{"compound": "AlNaS2", "space_group": "C2/c", "method": "LDA", "heat of formation [eV atom⁻¹]": -1.32}
{"compound": "GeO4Ti", "space_group": "I-4m2", "system": "(110) in-plane biaxial strain of -3.6%", "method": "r²SCAN", "average volume per atom [Å³/atom]": 10.6}